{"formula": "PtTi3S4Se2Te2", "sg": "P1", "case": "with the lattice vectors of Sn3PtS4Se2Te2", "xc": "r2SCAN+D3(BJ)", "remark": "doubtful: a control may not isolate what it is meant to, or may not be quite as described", "calculated direct gap E_g,dir [eV]": 0.726}